Formula & Case & Theory & Remark & Result \\
\hline
monoclinic (P21/c) Hf0.5Zr0.5O2 with Y on 6.25% of the cation sites, Ti on 3.12% of the cation sites and compensating vacancies on 1.56% of the O sites & stress-free, one quasi-random Zr15Hf14Y2TiO63 cell & DFT-PBEsol & not checked against measurements & theoretical electronic band gap (counting any defect levels) 2.7 eV \\
the first transition state in the aqueous oxidation of the Si-Si bond of Si(SiH3)2(OH)-SiH3 (a cluster model of silicon) by H2SO5 & 3 further explicit waters, etchant at 1 mol/L, its parts already together, multistep oxidation; at this point: Si-O forms and H transfer & B3LYP-D4/C-PCM & - & interatomic distance r(Si-Si) for the bond to the departing group 2.356 Å; imag. freq. (abs. value) 151 cm-1; forming Si–O bond distance 2.118 Å; ∠(incoming group···central atom–leaving group) 83 degrees \\
an adlayer of C6H6 on Ru(10-11) & 1.59 nm² cell & r²SCAN+rVV10//rev-vdW-DF2 & not checked against measurements & adsorption energy per adsorbate averaged over the adlayer, 0.6 per square nanometre, negative if bound -3.11 eV; adsorption energy per adsorbate averaged over the adlayer, 1.3 per square nanometre, negative if bound -3.04 eV; adsorption energy per adsorbate averaged over the adlayer, 1.9 per square nanometre, negative if bound -2.85 eV; adsorption energy per adsorbate averaged over the adlayer, 2.5 per square nanometre, negative if bound -2.73 eV \\
α-Si3N4 & Cd atom occupying a Si lattice site (CdSi), 6c Wyckoff site, 4 N neighbors, mean distance 1.73 Å & DFT-r2SCAN & - & nearest-neighbor Cd-N distance (charge state 0) 2.04 Å; Δr(Cd) from the lattice site, q = 0 0.06 Å; nearest-neighbor Cd-N distance (charge state -1) 2.06 Å; Δr(Cd) from the lattice site, q = -1 0.05 Å; nearest-neighbor Cd-N distance (charge state -2) 2.08 Å; Δr(Cd) from the lattice site, q = -2 0.07 Å \\
TiO2(101) (anatase, clean surface) & Hf atom (in C6H18HfN3; bonded to 3 N, and to 3 O of the surface) of the adsorbed product of the step Hf(NMe2)4 → Hf(NMe2)3* + NMe2*, surface concentration Γ = 0.86 nm⁻² & PBEsol ΔSCF on r²SCAN+rVV10 geometries & its lab check passed, but had no case like this; its calibration, in a metal, may not carry over; the product may have lower forms; less sure for a transition metal in a compound & E_B(Hf 4f7/2) (adsorbate-free surface E_vac = 0, calibrated to one experimental line) 21.39 eV \\
InGaZnO4 (amorphous, bare surface) & Cl atom (in Cl5Si2; bonded to Si, and to Zn of the surface) of reacted Si2Cl6 (split into Cl5Si2 (on O and Zn) and Cl (on Ga)), surface concentration Γ = 0.86 nm⁻² & r²SCAN ΔSCF on r²SCAN+rVV10 geometries & not checked against measurements; one small patch, and a learned potential made the glass; other products may be lower & E_B(Cl 2p3/2) − E_B(Cl 2p3/2, Cl bonded to Si in Si2Cl6 gas) -0.08 eV; Cl 2p3/2 BE shift, initial-state part (reference: Cl bonded to Si in gas-phase Si2Cl6) 1.24 eV; final-state component ΔE_final of the Cl 2p3/2 shift from Cl bonded to Si in Si2Cl6 gas -1.32 eV \\
formation of NH* and an adsorbed hydrogen atom from NH2* on silicon-terminated C49-type TiSi2(021) (Miller indices for a < c < b) & - & rev-vdW-DF2 & this method missed its lab check & activation barrier relative to the adsorbed reactant 1.16 eV \\
gaseous MoF5Cl⁺ & doublet, cation of: chloropentafluoromolybdenum & ωB97X-D3(BJ) & - & maximum Hirshfeld atomic spin population for F 0.01; Cl Hirshfeld spin population 0.98 \\
gas-phase exchange reaction of platinum acetylacetonate, Pt(acac)2, with Zn(C2H5)2 yielding Pt(C2H5)(acac) and Zn(C2H5)(acac) & acac: acetylacetonate & r²SCAN-D4//ωB97X-D3(BJ) & not checked against measurements & enthalpy of the singlet transition state relative to the separated reactants at 298 K 76.1 kJ/mol \\
gas-phase electron-impact dissociative ionization SiClI2 + e⁻ → I⁺ + SiClI + 2e⁻ & - & r²SCAN-D4//ωB97X-D3(BJ) & not checked against measurements & E_th (thermochemical, 0 K) 12.14 eV \\
tetragonal (P42/nmc) Hf0.5Zr0.5O2 co-doped with Gd on 6.25% and Ti on 3.12% of the cation sites, with compensating vacancies on 1.56% of the O sites & zero stress, one Zr15Hf14Gd2TiO63 special quasirandom structure (SQS) & r²SCAN+rVV10 & - & effective number of nearest neighbors of Ti 4.2; mean bond distance of Ti to its bonded neighbours 1.882 Å; effective number of nearest neighbors of O 3.3; mean bond distance of O to its bonded neighbours 2.145 Å \\
dissociation of Ir(acac)2* into Ir(acac)* and acac* on the Ir(111) surface & acac: acetylacetonate & rev-vdW-DF2 & the barrier may be too low, as DFT didn't follow the whole path; DFT didn't follow the whole path; the saddle is mainly another motion than the bond's breaking & breaking Ir-O bond distance at the TS 2.88 Å; ν_imag of the transition state (magnitude, slab frozen) 76 cm-1; net atomic Bader charges summed over the adsorbate in the transition state -0.14 e; ZPE difference between transition state and initial state -0.09 eV \\
the reaction RhCp(CO)* → Rh(Cp)* + CO* on Rh(211) & - & rev-vdW-DF2 & - & breaking Rh-C bond distance at the TS 2.70 Å; ν_imag of the transition state (magnitude, slab frozen) 220 cm-1; net atomic Bader charges summed over the adsorbate in the transition state -0.26 e; ZPE difference between transition state and initial state -0.03 eV \\
freestanding Hf0.5Zr0.5O2 membrane with (010) faces and 6 cation layers, derived from the polar oIII polymorph (Pca2_1) & polar c axis, alternating Hf and Zr planes, 1 O adsorbed as peroxide on each surface per 27 Å² cell & r²SCAN+rVV10 & not checked against measurements; the k-mesh can miss a band edge & ionization energy (IE) on the side with the higher vacuum energy 7.28 eV; E_vac − E_VBM at the surface with the lower E_vac 7.17 eV; electron affinity of the surface with the higher vacuum level 3.27 eV; electron affinity of the surface with the lower vacuum level 3.17 eV; theoretical electronic band gap (counting any surface states) 4.0 eV \\
an adlayer of Cp on Si-terminated NiSi2(111) & 1.15 nm² cell & rev-vdW-DF2 & a forced packing, past saturation & work function Φ at 6.1 nm⁻² 4.06 eV; Bader net charge per adsorbed species (mean) at 6.1/nm² -0.59 e \\
Si(OH)3(NHCH3) + H2O → CH3(NH2) + Si(OH)4 (in water) & 1 M undissociated species in pure water, implicit solvent only & ωB97M-V/C-PCM//B3LYP-D4 & checked against only a few measurements & reaction free energy at 25 °C -50.9 kJ/mol \\